Mn2TiMoO6 [R3] was studied in r2SCAN+U (remark: the magnetic order is undecided), where its largest atomic moment equals 4.16 μB, its magnetisation equals 0.00 T and its lead of parallel spins over the best other order equals -49.9 meV per magnetic atom.
Within r²SCAN, Co2NiB [Pnma] is found to have an energy of formation of -0.14 eV/atom.